Crystal; Space group; Case; Method; Density of states within about 0.2 eV of the Fermi level [states/eV per atom]
SrAu2Al2; I4/mmm; -; PBEsol; 0.501
PdAuSn6Sb2; C2; (100) surface, 5.8 Å film; PBEsol; 0.472